Within HSE06 hybrid DFT, a neutral B vacancy (site 1 of 3) in UWB4 (Cmmm) (24-atom cell) (remark: doubtful) is found to have a net spin magnetisation per cell of 6.474 μ_B.